Computed values

Task: estimate the optB88-vdW//rev-vdW-DF2 result for the reaction N2H4* → 2 NH2* on Ru(0001) precovered with 3.1 Me-amd per nm² (1.59 nm² cell, Me-amd: N,N'-dimethylacetamidinate) (remark: the same calculation in rev-vdW-DF2 missed its lab check on clean surfaces' barriers; the clean surface's cell may differ in width).
Answer: energy of the transition state less that on the clean surface, both relative to the gas 1.19 eV